DFT results

At the HSE level, the Ga2In≡As• dangling-bond center near the Al2O3/In0.5Ga0.5As(110) interface (1.0 Å into the In0.5Ga0.5As from interface 1, the upper (110) face of In0.5Ga0.5As against Al2O3, total charge 0, reaction: As• + HCl → As-Cl + H) (remark: one path at one site in one model; may include a change elsewhere in the stack; not checked against measurements) shows a ΔE(∞), reactants and products each at infinite separation of 1.80 eV.

At the r²SCAN level, a Si dangling bond (backed by two Si and one O) near the interface of La-doped HfO2/SiO2 on Si(001) (0.5 Å into the Si from interface 1, the upper (001) face of Si against SiO2, total charge 0, reaction: Si• + H2 → Si-H + H) (remark: one path at one site in one model; may include a change elsewhere in the stack; the same calculation in HSE06 missed its lab check) shows a ΔE(∞), reactants and products each at infinite separation of 1.01 eV.

At the LC-ωPBE level, DB_N (back bonds to two Si) near the Si(001)/SiO2 interface (nitrided SiO2) (1.9 Å into the amorphous SiO2 from interface 2, total charge 0, reaction: N• + H2 → N-H + H) (remark: one path at one site in one model; not checked against measurements) shows a ΔE(∞), reactants and products each at infinite separation of -0.72 eV.

According to HSE, a Si dangling bond back-bonded to three C atoms near the interface of SiO2 on the polar (0001) and (000-1) faces of 4H-SiC (0.8 Å into the 4H-SiC from interface 1, the Si face, (0001), of 4H-SiC against SiO2, total charge 0, reaction: Si• + HCl → Si-Cl + H) (remark: one path at one site in one model; an end point may not be fully relaxed; not checked against measurements) has a ΔE(∞), reactants and products each at infinite separation of 1.70 eV.